{"compound": "tetragonal AlInP2 (100) [zincblende (110)] covered by tetragonal CdGeAs2 (110), coincidence cell 3", "method": "DFT-HSE06", "remark": "this method missed its lab check", "valence offset (film less substrate) [eV]": 0.70, "conduction offset (film less substrate) [eV]": -1.03}
{"compound": "ErSi/Cd2SeTe (001)", "method": "r2SCAN with HSE06 band edges", "remark": "this method failed a lab check: a barrier's change between two contacts on one III–V crystal; this method failed a lab check: a barrier's change between two nitrides or other such compounds on Si or Ge; 4f levels left out", "electron barrier [eV]": -0.12, "hole barrier [eV]": 1.21}
{"compound": "largely disordered PtTi/HfO2 interface", "method": "r2SCAN with HSE06 band edges", "remark": "a learned potential made the glass; doubtful", "hole barrier [eV]": 3.988}
{"compound": "film of Mg (0001) on MgSiN2 (100)", "method": "r2SCAN+rVV10", "remark": "this method failed its lab check", "work of separation [J/m²]": 1.37, "work of adhesion (at most twice the metal's surface energy) [J/m²]": 1.33, "contact angle [degrees]": 0}
{"compound": "tetragonal CdSiAs2 (101) covered by cubic CdS (110)", "method": "r2SCAN+rVV10 with HSE06 band edges", "valence offset (film less substrate) [eV]": -1.16, "conduction offset (film less substrate) [eV]": -0.50}
{"compound": "Fd-3m Ge(110) on F-43m SiGe(110), fit 2", "method": "r2SCAN+rVV10", "remark": "this method missed its lab check", "valence offset (film less substrate) [eV]": 0.31, "conduction offset (film less substrate) [eV]": -0.01}
{"compound": "Cd0.875Mg0.125S0.5Se0.5/ZnTe (substrate: ZnTe(001))", "method": "HSE06 + SOC", "electron barrier from the first layer into the second [eV]": 1.208, "hole barrier from the first layer into the second [eV]": -1.053, "calculated first layer's gap [eV]": 1.833, "calculated second layer's gap [eV]": 1.989}
{"compound": "orthorhombic LaGaO3 (100) covered by cubic AlAs (110)", "method": "r2SCAN+rVV10 with HSE06 band edges", "valence offset (film less substrate) [eV]": 3.81, "conduction offset (film less substrate) [eV]": 0.29}
{"compound": "tetragonal NbO2 (101)/B1 NaH (100) interface", "method": "r2SCAN+rVV10", "work of separation [J/m²]": 0.80, "shortest distance across [Å]": 1.90, "interface dipole [eV]": 2.79}
{"compound": "Tc/Al2O3 interface", "method": "DFT-r2SCAN", "remark": "a learned potential made the glass; this method failed a lab check: effective work function on HfO₂", "effective work function [eV]": 4.171}
{"compound": "P63mc CdS(0001)A on R-3m Bi2Se3(0001)", "method": "r2SCAN+rVV10 with HSE06 band edges", "valence offset (film less substrate) [eV]": 0.17}
{"compound": "film of Cd (0001) on Mo2C (111)", "method": "r2SCAN+rVV10", "work of separation [J/m²]": 2.29, "work of adhesion (at most twice the metal's surface energy) [J/m²]": 0.92, "contact angle [degrees]": 0, "spacing [Å]": 1.54}